1. KHg2PSe4 (space group I222): WC electron effective mass m* 0.11 m_0